First-principles data

At the r2SCAN+rVV10 shifted to the HSE06 gap level, Ba2YScS5 in Cmc2_1, orthorhombic shows a n(0) of 2.33, a high-frequency dielectric constant of 5.42, an index of refraction at 589 nm of 2.46, a Δn (long-wavelength limit) of 0.050, a refractive-index anisotropy at 589 nm of 0.063 and an Abbe value of 13.
According to r2SCAN shifted to the HSE06 gap, AgCrSe2 in R3m, rhombohedral has a n(0) of 3.44, a high-frequency dielectric constant of 11.8, an index of refraction at 589 nm of 3.84, a Δn (long-wavelength limit) of 0.090, a refractive-index anisotropy at 589 nm of 0.189 and a direct absorption onset at α = 1 μm⁻¹ of 1.46 eV.
At the r2SCAN shifted to the HSE06 gap level, Ag2Ti4O9 in C2/m, monoclinic shows a n(0) of 2.22, a high-frequency dielectric constant of 4.94, an index of refraction at 589 nm of 2.31, a Δn (long-wavelength limit) of 0.083, a refractive-index anisotropy at 589 nm of 0.095 and an Abbe value of 19.
According to r2SCAN+rVV10 shifted to the HSE06 gap, K3Tm3US8 in R-3m has a n(0) of 2.06, a high-frequency dielectric constant of 4.24, an index of refraction at 589 nm of 2.13, a Δn (long-wavelength limit) of 0.138, a refractive-index anisotropy at 589 nm of 0.173 and an Abbe value of 19.
According to r2SCAN+rVV10 shifted to the HSE06 gap, C12H17N3O3 in P-1, triclinic has a n(0) of 1.84, a high-frequency dielectric constant of 3.38, an index of refraction at 589 nm of 2.01, a Δn (long-wavelength limit) of 0.552, a refractive-index anisotropy at 589 nm of 0.914 and a direct absorption onset at α = 1 μm⁻¹ of 2.78 eV.
According to r2SCAN shifted to the HSE06 gap, Rb2NaCrH6 in Fm-3m, cubic has a n(0) of 1.72, a high-frequency dielectric constant of 2.94, an index of refraction at 589 nm of 1.75, an Abbe value of 29, a direct absorption onset at α = 1 μm⁻¹ of 5.37 eV and a theoretical optical absorption onset relative to Eg of 0.83 eV.
At the r2SCAN+U+rVV10 shifted to the HSE06 gap level, TlFeCl5 in P-1, triclinic shows a n(0) of 1.92, a high-frequency dielectric constant of 3.69, an index of refraction at 589 nm of 2.03, a Δn (long-wavelength limit) of 0.172, a refractive-index anisotropy at 589 nm of 0.234 and an Abbe value of 8.9.
At the r2SCAN+rVV10 shifted to the HSE06 gap level, Ge3(BF4)F5 in P2_1/c, monoclinic shows a n(0) of 1.63, a high-frequency dielectric constant of 2.66, an index of refraction at 589 nm of 1.66, a Δn (long-wavelength limit) of 0.037, a refractive-index anisotropy at 589 nm of 0.041 and an Abbe value of 37.
At the r2SCAN+U shifted to the HSE06 gap level, MnSn(PO4)2 in P2_1/m, monoclinic shows a n(0) of 1.70, a high-frequency dielectric constant of 2.89, an index of refraction at 589 nm of 1.72, a Δn (long-wavelength limit) of 0.017, a refractive-index anisotropy at 589 nm of 0.017 and an Abbe value of 46.
According to r2SCAN+rVV10 shifted to the HSE06 gap, thiourea (CH4N2S) in Pnma, orthorhombic has a n(0) of 1.81, a high-frequency dielectric constant of 3.28, an index of refraction at 589 nm of 1.86, a Δn (long-wavelength limit) of 0.220, a refractive-index anisotropy at 589 nm of 0.248 and an Abbe value of 24.
According to r2SCAN shifted to the HSE06 gap, CsLaO2 in R-3m, rhombohedral has a n(0) of 1.91, a high-frequency dielectric constant of 3.65, an index of refraction at 589 nm of 1.95, a Δn (long-wavelength limit) of 0.062, a refractive-index anisotropy at 589 nm of 0.067 and an Abbe value of 34.
According to r2SCAN+rVV10 shifted to the HSE06 gap, NaLaIn2Cl6 in R3 has a n(0) of 1.89, a high-frequency dielectric constant of 3.57, an index of refraction at 589 nm of 1.95, a Δn (long-wavelength limit) of 0.011, a refractive-index anisotropy at 589 nm of 0.009 and an Abbe value of 20.
According to r2SCAN+U shifted to the HSE06 gap, maricite-type NaMnPO4 has a n(0) of 1.66, a high-frequency dielectric constant of 2.76, an index of refraction at 589 nm of 1.68, a Δn (long-wavelength limit) of 0.008, a refractive-index anisotropy at 589 nm of 0.009 and an Abbe value of 63. In the lab, it shows a refractive index of 1.684 (natrophilite, at 589 nm, greatest principal value).
According to r2SCAN+rVV10 shifted to the HSE06 gap, Zn2AsAt in I-42d, tetragonal has a n(0) of 2.77, a high-frequency dielectric constant of 7.67, an index of refraction at 589 nm of 3.11, a Δn (long-wavelength limit) of 0.032, a refractive-index anisotropy at 589 nm of 0.021 and a direct absorption onset at α = 1 μm⁻¹ of 1.67 eV.
According to r2SCAN shifted to the HSE06 gap, Fr2PdF4 in P4/mmm, tetragonal has a n(0) of 1.55, a high-frequency dielectric constant of 2.41, an index of refraction at 589 nm of 1.57, a Δn (long-wavelength limit) of 0.028, a refractive-index anisotropy at 589 nm of 0.029 and an Abbe value of 54.
According to r2SCAN+rVV10 shifted to the HSE06 gap, Cs2TbYS4 in P-3m1, trigonal has a n(0) of 2.17, a high-frequency dielectric constant of 4.72, an index of refraction at 589 nm of 2.27, a Δn (long-wavelength limit) of 0.049, a refractive-index anisotropy at 589 nm of 0.061 and an Abbe value of 16.